Simulation summary

When CsCdCrF6 (Imma, orthorhombic) is calculated with r2SCAN meta-GGA, the net moment is 0.00 μB/atom.